Simulation summary

Compound; Symmetry; System; Theory; Remark; Result
ferroelectric orthorhombic hafnium oxide; -; missing O atom, O site with Hf coordination number 4 and average bond distance 2.18 Å, supercell moment 0 μB for charge 0, 1 μB for charge -1; r2SCAN meta-GGA; "from an extrapolated curve; such barriers missed their lab check, and real ones can be far lower"; "classical electron-capture energy barrier from the crossing of the configuration-coordinate curves, initial charge 0 0.02 eV; Eb (Marcus), electron capture, q = 0 0.03 eV"
diamond cubic Si; Fd-3m; Al on Si's site next to a vacancy of Si, net spin 0 μB at charge +1 and 1 μB at charge 0; HSE06 hybrid DFT; "from an extrapolated curve; such barriers missed their lab check, and real ones can be far lower"; classical electron-capture energy barrier from the crossing of the configuration-coordinate curves, initial charge +1 2.15 eV